unmodified iridium (111), ordered monolayer of the carboxylic acid C12H25NO2 (R-COOH → RCOO* + ½ H2, R = 11-aminoundecyl), 4.49 molecules/nm², 2 per cell by BEEF-vdW on rev-vdW-DF2 geometries (remark: this kind of calculation missed its lab check; such changes were mostly too negative) -> coating-induced work function change -2.18 eV
amorphous Ta75Si25 with one added Re atom, relaxed from the largest voids, site-averaged by r2SCAN (remark: a learned potential made the glass) -> Bader charge of Re at its equilibrium site -1.37 e, VB(Re), relaxed site 19.8 Å^3, magnetic moment on Re at its relaxed site 0 Bohr magnetons, d_min(Re–X) at rest, X = any neighbouring atom 2.40 Å
cyclo[CH2CH2CH2CHCH] adsorbed on Rh(100) by detailed balance with unit sticking on optB88-vdW//rev-vdW-DF2 (remark: the same calculation in rev-vdW-DF2 missed its lab check on binding energies) -> log10 of the rate constant for desorption in s⁻¹ at 200 °C 1.3, log10 of the rate constant for desorption in s⁻¹ at 300 °C 4.1, log10 of the rate constant for desorption in s⁻¹ at 400 °C 6.0
cubic Ag (space group #225), N interstitial at the (111) CTB by r2SCAN (VASP) -> Bader charge on N at the most stable fault site -1.0 e, closest nitrogen–silver contact at the energetically preferred site inside the fault 2.192 Å, Q_Bader(N), far from the fault -1.0 e, shortest N–Ag bond length far from the fault 2.201 Å, relaxation volume at a bulk-like site far from the fault plane 5.7 Å^3
tetragonal HfSiO4 (space group #141), fluorine-silicon pair (FO–SiHf), charge 0, spin 1/2, about C1 symmetry, nucleus: Si with 3 O at 1.70 to 1.75 Å, part of the defect and with the most spin by DD-PBE0 on HSE06 geometries -> local spin population from Voronoi analysis 0.626 electrons
a free-standing (001) film of 6 cation layers cut from monoclinic (P21/c) Hf0.5Zr0.5O2, Hf and Zr in alternate planes, 2×1 cell, bare, doped with 1 N for O and 1 F for O per 53 Å² cell, dopants in the middle layers by PBEsol on r2SCAN+rVV10 geometries (remark: not checked against measurements; its sign can depend on which middle layer the dopants took) -> dopant-induced change in the vacuum energy difference across the slab (surface with higher E_vac before doping minus the opposite surface) 0.38 eV
c-Si, indium-nickel pair (In_{Si}–Ni_{i}), lowest-energy configuration for each charge state by r2SCAN -> lowest of the three principal elastic dipole components, charge -1, Fermi level pinned to the VBM (positive = lattice dilation) 8.3 eV, P2 (principal elastic dipole components ordered P1 ≤ P2 ≤ P3, positive = expansive), q = -1, EF = E_VBM 8.3 eV, maximum eigenvalue of the elastic dipole tensor Pij for q = -1 and EF = E_VBM (positive = expansive) 9.8 eV
a-In-Zn-O (cation ratio In:Zn = 2:1), Zn atom (bonded to 4 O; 3.74 Å from the defect) at interstitial H (charge -1; as a hydroxyl; nearest metals Zn at 2.5 Å, In at 2.5 Å, Zn at 2.5 Å, In at 2.9 Å and Zn at 3.1 Å) by HSE06 on r2SCAN geometries (remark: such values missed their lab check; a learned potential made the glass; it may ionize in a larger cell; metals trap two of the electrons, and in HSE06 such forms are almost never as stable as charge +1) -> ⁶⁷Zn quadrupolar coupling constant C_Q 18.6 MHz
the transition state of the gas-phase protolysis ScBr3 + CH3C(O)OH → Sc(CH3C(O)O)Br2 + HBr, singlet path by ωB97X-D3(BJ) -> d(H–Br) of the forming bond 1.54 Å, Mayer bond order of the forming H-Br bond 0.72
a-In-Zn-O (cation ratio In:Zn = 5:1), In atom (with a share of the trapped electrons; neighbours O at 2.14, 2.21, 2.22 and 2.32 Å; nearest metal In at 2.85 Å; 2.85 Å from the defect) at interstitial H (charge -1; as a hydroxyl; nearest metals Zn at 2.5 Å, In at 2.6 Å, In at 2.9 Å, In at 2.9 Å and In at 3.0 Å) by HSE06 ΔSCF on r2SCAN geometries (remark: not checked against measurements; a learned potential made the glass; it may ionize in a larger cell; metals trap two of the electrons, and in HSE06 such forms are almost never as stable as charge +1; without the cell's charged background, about 0.2 eV higher per unit of positive charge) -> In 3d XPS binding energy shift vs. the mean over In atoms in the defect-free film -0.32 eV
amorphous Hf2Si2O5N2 with one added Rh atom, charge state +3, EF at midgap, averaged over the lowest-energy site of each cell by PBEsol on r2SCAN geometries (remark: not checked against measurements; a learned potential made the glass; charge or spin leaves the guest in some cells; this method may prefer other sites) -> solution energy relative to bulk Rh 3.59 eV, solution energy relative to an isolated Rh atom -3.08 eV
baddeleyite-type HfO2, Tc atom occupying a Hf lattice site, charge +2, spin 1/2, about C1 symmetry, nucleus: O with 1 Tc at 1.86 Å and 2 Hf at 2.23 to 2.27 Å, 1.86 Å from the atom with the most spin by HSE06 -> p-orbital spin population in the atom's PAW sphere 0.041 electrons
near-interface O vacancy in HfO2/Ge(001), 0.4 Å into the amorphous HfO2 from interface 1, the upper (001) face of Ge against HfO2, total charge 0, reaction: the O vacancy + H2 → 2 H on its cations by r2SCAN (remark: one path at one site in one model; the bonds that change differ from those named; not checked against measurements) -> Ea,fwd 1.35 eV, backward barrier 1.81 eV, reaction energy, ΔE -0.46 eV
a-In-Zn-O (cation ratio In:Zn = 1:2), O atom (bonded to 4 Zn; 3.17 Å from the defect) at interstitial H (charge +1; as a hydroxyl; nearest metals Zn at 2.5 Å, Zn at 2.6 Å, Zn at 2.6 Å, Zn at 2.7 Å and Zn at 2.9 Å) by r2SCAN (remark: such values missed their lab check; a learned potential made the glass) -> ¹⁷O quadrupolar coupling constant C_Q 2.05 MHz, electric field gradient asymmetry parameter 0.26
bare CoSi2(111), ending in a Si-Co-Si trilayer, surface Co atom (bonded to 7 Si, and to Ga of the adsorbate; 0.6 Å below the adsorbate-free surface's top heavy atom) beside reacted GaCl3 (split into Cl2Ga (on Co and Si) and Cl (on Co and Si)), coverage 0.91 per nm² by PBEsol ΔSCF on r2SCAN+rVV10 geometries (remark: its lab check passed, but had no case like this; its calibration, in a metal, may not carry over; other products may be lower) -> binding energy of the Co 2p3/2 photoemission line (zero at the Fermi level, calibrated using one measured line) 778.54 eV
Si atom adsorbed on the surface of a freestanding 1T-PtSe2 monolayer by r2SCAN+rVV10 (remark: depends on the cell's size; the same atoms are lower as another defect; not checked against measurements) -> binding energy of the free neutral atom to the sheet (positive if bound) 3.58 eV
P21/c ZrO2 with 6.25% of the cations replaced by Sr and 12.5% by Nb, fully relaxed, single Zr26Nb4Sr2O64 SQS by r2SCAN+rVV10 -> orientationally averaged static dielectric constant, clamped cell 21.7, minimum principal value of the static relative permittivity tensor at fixed strain 17.2, intermediate principal static dielectric constant (strain-clamped) 23.2, largest principal static dielectric constant at fixed strain 24.8
diffusion of the interstitial C along the coincidence interface of Al3Sc(111) with Ru(0001), 3:13 lattice match, 16.1° rotation, strains of 2.7% and 2.7% in Ru by r2SCAN (remark: this method missed its lab check; an idealized interface) -> energy change on moving the defect from bulk Al3Sc to the boundary (negative if energetically favourable) -0.53 eV
H interstitial in amorphous In-W-O (In:W = 14:1), model 1 (156 atoms/cell), Fermi level at EC, reservoir ½H2 by DD-PBE0 (remark: a learned potential made the glass; the activation energy is too high, to judge by measurements on In-Ga-Zn oxides) -> ΔEf(min) + ΔEm(long-range) for charge state +1 0.18 eV
GaAlSb2 (space group P-4m2), Si on Ga's site, an ordered alloy, with the pure elements as reservoirs by r2SCAN+rVV10 with HSE06 band edges (remark: not checked against measurements) -> formation energy (EF = Eg/2) 1.08 eV, q minimizing the formation energy E_f(q) at EF = Eg/2 above the VBM 1 e
Ge(111) with top-site H termination (one H per top Ge atom) and 7.2 F per nm² substituted for H, 1.25 nm² surface cell by RPBE//r2SCAN+rVV10 (remark: r2SCAN+rVV10 missed its lab check on level shifts) -> vacuum level shift relative to the unmodified surface, referenced to the electrostatic potential deep in the slab 2.65 eV
β-Si3N4(0001) with 6.0 NH2/nm² and 6.0 NH/nm², loss peak (mostly the antisymmetric N-H stretch of weakly hydrogen-bonded NH2 bonded to Si) in the infrared difference spectrum (after less before, reacting groups only, field normal to the surface, 20 cm-1 line width) of the step N-H* + RuCp2 → N-Ru(C5H5)* + CpH, cell area 1.5 nm² by r2SCAN+rVV10 (remark: such values missed their lab check in r2SCAN+rVV10; the product may have lower forms) -> harmonic frequency 3607 cm⁻¹
rock-salt MgO, fluorine-titanium pair (FO–TiMg), charge +1, spin 1, about C4v symmetry, nucleus: O with 6 Mg at 2.08 to 2.15 Å, 3.62 Å from the atom with the most spin, mean of 4 alike by PBEsol on HSE06 geometries -> isotropic ¹⁷O HFCC -0.33 MHz, anisotropic ¹⁷O hyperfine coupling constant b (A∥ = a + 2b) -0.26 MHz, ¹⁷O quadrupole coupling constant 0.34 MHz, local spin population from Voronoi analysis 0.002 electrons
a-In-Ga-O (cation ratio In:Ga = 3:1), O atom (bonded to 2 In and 2 Ga; 3.18 Å from the defect) at interstitial H (charge -1; as a hydroxyl; nearest metals Ga at 2.4 Å, In at 2.4 Å, In at 2.5 Å, In at 2.7 Å and In at 3.5 Å) by LAK on r2SCAN geometries (remark: such values missed their lab check; a learned potential made the glass; metals trap two of the electrons, and in HSE06 such forms are almost never as stable as charge +1; includes a lasting rearrangement of the glass) -> ¹⁷O quadrupolar coupling constant C_Q 2.70 MHz
gaseous AsH2(NHtBu), name: (tert-butylamino)arsine by G0W0@ωB97X-D3(BJ)//ωB97X-D3(BJ) -> negative of the energy of occupied level 1 relative to vacuum, counted from the highest, degenerate levels grouped 9.0 eV, negative of the energy of occupied level 2 relative to vacuum, counted from the highest, degenerate levels grouped 9.7 eV, negative of the energy of occupied level 3 relative to vacuum, counted from the highest, degenerate levels grouped 11.6 eV, negative of the energy of occupied level 4 relative to vacuum, counted from the highest, degenerate levels grouped 12.1 eV, negative of the energy of occupied level 5 relative to vacuum, counted from the highest, degenerate levels grouped 12.7 eV, negative of the energy of occupied level 6 relative to vacuum, counted from the highest, degenerate levels grouped 12.9 eV
c-In2O3, nitrogen-tungsten pair (NO–WIn), lowest-energy configuration for each charge state by DD-r2SCAN (remark: the pair may not be bound; not checked against measurements) -> (4+/2+) defect level above the top of the valence band 0.85 eV, pressure dependence of the (+4/+2) level above EV, d(ET − EV)/dP -30 meV/GPa, d[EC − ε(+4/+2)]/dP 65 meV/GPa
bare α-Al2O3(0001), band of the antisymmetric Si-C stretch of CH3 bonded to Si (mixed with the rock of CH3 bonded to Si; one mode per cell) at the reacting site after the step SiMe3Cl → SiMe3* + Cl*, 1.4 nm² cell by r2SCAN+rVV10 (remark: other bonds also changed, which the equation doesn't show; the product may have lower forms) -> mean bond length ⟨r⟩ of the stretching bonds 1.851 Å, Cartesian force constant of the bonded pair projected onto the bond axis 15.6 eV/Å², portion of the band attributable to the stated motion 48 %
amorphous In-Ga-Zn oxide (In:Ga:Zn = 5:1:6), In atom (neighbours O at 2.04, 2.05 and 2.31 Å; H at 2.13 Å; nearest metal Zn at 2.97 Å; 2.1 Å from the defect) with the most spin in its sphere at an O vacancy holding one H (charge 0; as H on metal; the missing O was bonded to 1 In, 1 Ga and 1 Zn; nearest metals Ga at 2.0 Å, In at 2.1 Å, Zn at 2.5 Å, Zn at 3.3 Å and Zn at 3.7 Å) by LAK on r2SCAN geometries (remark: a learned potential made the glass; it may ionize in a larger cell; this form is never the stable one in HSE06) -> Ns↑ − Ns↓ in the atom's PAW sphere 0.170 electrons, p-orbital spin population in the atom's PAW sphere 0.108 electrons, d component of the site-projected spin magnetisation (PAW sphere) -0.008 electrons
amorphous In-Ga-Zn-O (In:Ga:Zn = 2:3:1), O atom (bonded to 1 In and 2 Ga; 3.92 Å from the defect) at an O vacancy with one H 2.9 Å away (charge -1; as H on metal; the missing O was bonded to 2 In and 2 Ga; the metals nearest to the vacant site are Zn at 0.9 Å, In at 2.2 Å, In at 2.4 Å, Ga at 2.6 Å and Zn at 3.4 Å) by HSE06 on r2SCAN geometries (remark: such values missed their lab check; a learned potential made the glass; metals trap two of the electrons, and in HSE06 such forms are almost never as stable as charge +1) -> ¹⁷O quadrupolar coupling constant C_Q 4.73 MHz
Si–O scission in Si(OH)F2-OH(aq) by F⁻(aq), 3 additional explicit water molecules, 1 M etchant, associative pathway, not the lowest path found by LC-ωPBE-D3(BJ)/SMD//B3LYP-D4 (remark: this method missed its lab check) -> largest free energy barrier at 25 °C measured from the reactants or any preceding minimum 82.1 kJ/mol
bare WC(0001), ending in W, ordered monolayer of the thiol C12H26S (R-SH → RS* + ½ H2, R = dodecyl), 3.9 molecules per nm², 2 per cell by BEEF-vdW on rev-vdW-DF2 geometries (remark: this kind of calculation missed its lab check; such changes were mostly too negative) -> coating-induced work function change -2.09 eV
(101) surface of α-cristobalite SiO2 with 4.9 Q³ silanols/nm², band of the O-H stretch of OH bonded to Si and Zr (one mode per cell) at the reacting site before the step Zr-O-H* + HfCl4 → Zr-O-HfCl3* + HCl (earlier: ZrCl4 binds at O-H and loses Cl as HCl, then H2O replaces the grafted group's Cl with OH, releasing HCl (three times)), cell area 1.6 nm² by PBEsol (remark: not checked against measurements) -> out-of-plane IR intensity per cell 23 km/mol